GdCl3 (P63/m) was studied in r2SCAN+rVV10 (remark: the magnetic order is undecided), where its net magnetic moment equals 1.75 μB per atom. Measurements on GdCl3 (P63/m) find a saturation moment per atom of 1.75 μB.
Within r2SCAN+rVV10, monoclinic TaTlSI4 (C2, monoclinic) is found to have a net magnetic moment of 0.00 μB per atom.
Within vdW-DF-cx, rhombohedral PtZnO3 (R-3, rhombohedral) is found to have a net magnetic moment of 0.00 μB per atom.
Within r²SCAN, orthorhombic ThCuRbS3 (Cmcm, orthorhombic) is found to have a net magnetic moment of 0.00 μB per atom.
skutterudite Os4CeP12 was studied in r2SCAN+rVV10, where its net magnetic moment equals 0.00 μB per atom.
Within r²SCAN, tetragonal Mn13Na10P12 (P4mm, tetragonal) (remark: the magnetic order is undecided) is found to have a net magnetic moment of 0.14 μB per atom.
monoclinic Fe2Ba4Po2O11 (Cm, monoclinic) was studied in r²SCAN, where its net magnetic moment equals 0.00 μB per atom.
Within r²SCAN, tetragonal SnPb2Sm (P4/mmm, tetragonal) (remark: 4f moments left out) is found to have a net magnetic moment of 0.00 μB per atom.
ScPt3B (P4mm) was studied in r²SCAN, where its net magnetic moment equals 0.00 μB per atom.
orthorhombic Al2TlF7 (Cmcm, orthorhombic) was studied in r2SCAN+rVV10, where its net magnetic moment equals 0.00 μB per atom.
Within r2SCAN+rVV10, hexagonal Zn2CuNa3As3 (P-62m, hexagonal) is found to have a net magnetic moment of 0.00 μB per atom.
rhombohedral ZrKSe2 (R-3m, rhombohedral) was studied in HSE06, where its net magnetic moment equals 0.00 μB per atom.
Within HSEsol, cubic cesium sodium lanthanum bromide is found to have a net magnetic moment of 0.00 μB per atom.
Sr2MnTeO6 (P21/c) was studied in r2SCAN+U, where its net magnetic moment equals 0.00 μB per atom.
Within LDA, niobium indium carbide MAX phase is found to have a net magnetic moment of 0.00 μB per atom.
monoclinic ThYTeBr5 (Pm, monoclinic) was studied in rev-vdW-DF2, where its net magnetic moment equals 0.00 μB per atom.
HB3O5 (P21) was studied in r²SCAN, where its net magnetic moment equals 0.00 μB per atom.
Within PBE, tetragonal VTaO4 (I41md, tetragonal) is found to have a net magnetic moment of 0.33 μB per atom.
orthorhombic HfCs2SeS2 (Cmcm, orthorhombic) was studied in r²SCAN, where its net magnetic moment equals 0.00 μB per atom.
HfNBr (Pmmn) was studied in HSE06, where its net magnetic moment equals 0.00 μB per atom.
Within PBE, hexagonal PtYP (P63/mmc, hexagonal) is found to have a net magnetic moment of 0.00 μB per atom.
Within r2SCAN+rVV10, monoclinic Zr2Mn7S11 (C2/m, monoclinic) (remark: the magnetic order is undecided) is found to have a net magnetic moment of 0.25 μB per atom.
Within r²SCAN, monoclinic Rb2Te5 (C2/m, monoclinic) is found to have a net magnetic moment of 0.00 μB per atom.
orthorhombic K2PbNi2C4N4 (Fmm2, orthorhombic) was studied in r²SCAN, where its net magnetic moment equals 0.00 μB per atom.